Simulation summary

| crystal | space group | theory | remark | result |
|---|---|---|---|---|
| C$_9$H$_4$I$_2$OS$_2$ | P2$_1$/c | r²SCAN+rVV10 | - | mean Bader charge (C) -0.05 e; mean Bader charge (H) 0.13 e; mean Bader charge (O) -1.19 e; mean Bader charge (S) 0.34 e; mean Bader charge (I) 0.23 e |
| intermetallic CaAuAl$_4$ | Cmcm | DFT (r2SCAN) | - | absorption of a small sphere in water (400 to 700 nm) 11 μm²/μm³; absorption of a small sphere in water (700 to 1350 nm) 4.5 μm²/μm³ |
| Cs4ScPu3S8 | R-3m | r²SCAN+rVV10 | - | electron density of states mass 13 m_e; effective density of conduction states at 300 K 1.1e+21 per cm³; distance to the next conduction band of its spin 0.00 eV; distance to the conduction bottom of the other spin 0.28 eV; hole mass 42 m_e; hole density of states mass 12 m_e |
| intermetallic Gd$_3$Ag$_2$Al$_7$ | R-3m | DFT (r2SCAN) | - | shear modulus 61.7 GPa; Young's modulus 150 GPa; Poisson ratio 0.22; density 6.19 g/cm³; hydrostatic bulk modulus 89.2 GPa; universal anisotropy index 0.03 |
| strontium zinc telluride Sr$_2$ZnTe$_3$ | Pnma | r²SCAN+rVV10 | - | calculated least direct gap with spin-orbit coupling 1.57 eV |
| intermetallic Hf$_4$IrPd | P4/mcc | DFT (r2SCAN) | - | states at the Fermi level per eV per atom of its element (Hf 5d) 1.10; states at the Fermi level per eV per atom of its element (Ir 5d) 0.38; states at the Fermi level per eV per atom of its element (Pd 4d) 0.14 |
| calcium platinum silicide Ca$_2$PtSi$_2$ | C2/m | DFT (r2SCAN) | - | mean Bader charge (Ca) 1.37 e; mean Bader charge (Pt) -1.63 e; mean Bader charge (Si) -0.55 e |
| PdPt5P | P4/mmm | DFT (r2SCAN) | - | shear modulus 51.5 GPa; Young's modulus 144 GPa; Poisson ratio 0.40; density 17.3 g/cm³; hydrostatic bulk modulus 237 GPa; universal anisotropy index 2.9 |
| cubic gadolinium digermanate | - | r²SCAN shifted to the HSE06 gap | - | onset of direct absorption at 10 per μm 5.80 eV; direct absorption at 589 nm 0.00 per μm; efficiency of an ideal solar cell 0.5 μm thick by direct absorption 0.0 % |
| magnesium palladium antimonide Mg$_4$Pd$_{15}$Sb | P4/mmm | DFT (r2SCAN) | - | states at Fermi level with spin-orbit coupling 0.76 per eV per atom |
| barium bismuth platinum oxide Ba$_2$BiPtO$_6$ | Fm-3m | DFT (r2SCAN) | - | net magnetic moment 0.06 μB/atom |
| rhodium antimonide Rh$_5$Sb | Cmmm | DFT (r2SCAN) | - | volume 14.6 Å³/atom |
| intermetallic MoFe$_4$Pt | F-43m | DFT (r2SCAN) | - | site moments (Mo) -1.40 μB; site moments (Fe) 2.59 μB; site moments (Pt) 0.15 μB |
| Zr$_6$CN$_5$ | C2/m | DFT (r2SCAN) | - | electrons per atom (filled shells, Zr 4d) 2.5; band centre from the Fermi level (filled shells, Zr 4d) -4.21 eV; electrons per atom (filled shells, C 2p) 3.3; band centre from the Fermi level (filled shells, C 2p) -3.86 eV; electrons per atom (filled shells, N 2p) 4.2; band centre from the Fermi level (filled shells, N 2p) -5.12 eV |
| VRu3 | P63/mmc | DFT (r2SCAN) | - | volume 13.4 Å³/atom |
| cerium praseodymium terbium nitride Ce$_3$Pr$_2$TbN$_6$ | C2/m | hybrid DFT (HSE06) | 4f levels left out | calculated band gap 0.00 eV |
| barium platinum tin silicide BaPtSnSi$_2$ | I4mm | DFT (r2SCAN) | - | states at the Fermi level 0.35 per eV per atom |
| CdGa$_2$I$_2$Br$_2$ | C2/m | r²SCAN+rVV10 | - | electron mass within layers 0.70 m_e; electron density of states mass 1.7 m_e; effective density of conduction states at 300 K 5.5e+19 per cm³; distance to the next conduction band 1.11 eV; hole mass 0.86 m_e; hole mass within layers 0.84 m_e |
| intermetallic UCuGa | P6$_3$/mmc | DFT (r2SCAN) | - | nearest neighbours (Cu–Ga) 2.67 Å; nearest neighbours (U–U) 2.86 Å |
| C$_{21}$H$_{21}$NO | P1 | r²SCAN+rVV10 | - | mean Bader basin volume (C) 10.4 Å³; mean Bader basin volume (H) 6.5 Å³; mean Bader basin volume (O) 17.7 Å³; mean Bader basin volume (N) 10.1 Å³ |
| Ba3P3O10Br | P212121 | hybrid DFT (HSE06) | - | calculated least direct gap 6.75 eV; calculated band gap with spin-orbit coupling 6.69 eV |
| BaSrLaWO$_6$ | P-1 | r²SCAN+U | - | mean Bader charge (Ba) 1.57 e; mean Bader charge (Sr) 1.63 e; mean Bader charge (La) 2.08 e; mean Bader charge (W) 2.87 e; mean Bader charge (O) -1.36 e |
| barium indium silicide Ba$_3$In$_2$Si$_2$ | Immm | hybrid DFT (HSE06) | - | calculated band gap 0.00 eV |
| potassium thallium zinc fluoride K$_2$Tl$_2$ZnF$_6$ | C2/m | DFT (r2SCAN) | - | electron density of states mass 1.5 m_e; effective density of conduction states at 300 K 4.8e+19 per cm³; distance to the next conduction band 0.63 eV; hole mass 2.5 m_e; hole density of states mass 4.8 m_e; effective density of valence states at 300 K 2.6e+20 per cm³ |
| barium cadmium plutonium oxide Ba$_3$CdPu$_2$O$_9$ | P-3m1 | DFT (r2SCAN) | - | volume 16.2 Å³/atom |
| intermetallic WMo$_2$ | Cmcm | DFT (r2SCAN) | - | interband ε2 (3 eV) 24; interband ε2 (5 eV) 28 |
| cesium rubidium cobalt chloride Cs$_3$RbCo$_2$Cl$_8$ | P-3m1 | r²SCAN+U+rVV10 | - | nearest neighbours (Co–Cl) 2.23 Å; nearest neighbours (Rb–Cl) 3.04 Å; nearest neighbours (Cs–Cl) 3.27 Å |
| intermetallic CaZn | Cmcm | DFT (r2SCAN) | - | interband ε2 (3 eV) 3.1; interband ε2 (5 eV) 3.4 |
| lanthanum scandium aluminum oxide La$_2$ScAlO | P4/mmm | DFT (r2SCAN) | - | nearest neighbours (Sc–O) 2.13 Å; nearest neighbours (La–O) 2.59 Å; nearest neighbours (La–Al) 3.36 Å |
| Y3Rh3Ga | Cmcm | DFT (r2SCAN) | - | wavelength (dip in reflectance) 550 nm; reflectance (dip in reflectance) 47 % |
| ScZrPTe | R3m | DFT (r2SCAN) | - | electrons per atom (filled shells, Sc 3d) 2.0; band centre from the Fermi level (filled shells, Sc 3d) -2.58 eV; electrons per atom (filled shells, Zr 4d) 3.2; band centre from the Fermi level (filled shells, Zr 4d) -3.14 eV; electrons per atom (filled shells, P 3p) 3.9; band centre from the Fermi level (filled shells, P 3p) -3.99 eV |
| intermetallic Ca$_2$YZn$_2$ | P4/mbm | DFT (r2SCAN) | - | formation energy -0.17 eV/atom |